Crystal	Symmetry	Method	Computed E_gap [eV]
C2H3HgClN	P21/m	rev-vdW-DF2	0.00